Crystal & Case & Method & Remark & Decrease in IR intensity per cell (single-line equivalent, matched by peak height) [km/mol] \\
\hline
clean Ir(111) & loss peak (mostly the rock of CH3 bonded to C) in the infrared difference spectrum (after less before, reacting groups only, field normal to the surface, 20 cm-1 line width) of the step ZnEt* → Zn* + Et* (earlier: ZnEt2 dissociates at its bond to Et), 1.0 nm² cell & r2SCAN+rVV10 & not checked against measurements; noisy force constants; the product may have lower forms & 49 \\